First-principles data

Compound & Space group & Theory & Result \\
\hline
C$_{12}$H$_8$CuN$_8$NiO$_4$ & C2/c, No. 15 & r2SCAN+rVV10 & modulus of rigidity 11.1 GPa; modulus of elasticity 28.6 GPa; Poisson's ratio σ 0.29; density 1.79 g/cc; incompressibility K 12.5 GPa; elastic anisotropy index Aᵁ 9.8 \\
TiCaTeO$_6$ & P$\bar{3}$1c, No. 163 & DFT-r2SCAN & average net Bader charge per Ca atom 1.69 e; average net Bader charge per Ti atom 2.36 e; average net Bader charge per Te atom 3.45 e; average net Bader charge per O atom -1.25 e \\
Au-In-Sn compound Au$_{12}$In$_3$Sn & Pmm2, No. 25 & DFT-r2SCAN & avg. Bader vol. (Au) 19.5 Å^3; avg. Bader vol. (In) 15.3 Å^3; avg. Bader vol. (Sn) 17.3 Å^3 \\
C10H8Br4Cu2S8 & P21/c & r2SCAN+rVV10 & modulus of rigidity 7.3 GPa; modulus of elasticity 19.1 GPa; Poisson's ratio σ 0.30; density 2.76 g/cc; incompressibility K 14.4 GPa; elastic anisotropy index Aᵁ 2.4 \\
scandium silver carbide Sc$_2$AgC & R$\bar{3}$m, No. 166 & DFT-r2SCAN & modulus of rigidity 39.2 GPa; modulus of elasticity 102 GPa; Poisson's ratio σ 0.31; density 5.06 g/cc; incompressibility K 86.4 GPa; elastic anisotropy index Aᵁ 1.4 \\
Ni-Pd-Sn compound NiPd$_2$Sn$_6$ & P2$_1$/c, No. 14 & DFT-r2SCAN & nearest-neighbour Ni–Sn distance 2.55 Å; nearest-neighbour Pd–Sn distance 2.67 Å \\
In5GaS7 & P21/m & DFT-r2SCAN & E_above_hull 67 meV atom⁻¹; cohesive energy E$_c$ 3.41 eV/atom; density 4.84 g/cc \\
Ca$_2$CuP$_2$O$_8$ & P$\bar{1}$, No. 2 & DFT-r2SCAN & ΔH$_f$ -2.66 eV/atom \\
LiCrVP$_4$O$_{14}$ & P1, No. 1 & r2SCAN+U & electron effective mass along [100] 1.8 m_0 \\
C$_6$H$_4$CaN$_2$O$_5$ & P2$_1$/c, No. 14 & r2SCAN+rVV10 & effective electron mass at 12° to the c direction 2.1 m_0; electron effective mass m$_e$* along the b direction 3.5 m_0; electron effective mass at 12° from the normal to the bc plane 3.6 m_0 \\
Y-Co compound Y$_3$Co & Pnma, No. 62 & DFT-r2SCAN & magnetization M 0.00 μB per atom \\
SrTi2As2O & P4/mmm & DFT-r2SCAN & C11 180 GPa; C12 99.5 GPa; C13 37.8 GPa; C33 82.7 GPa; C44 11.4 GPa; C66 70.1 GPa \\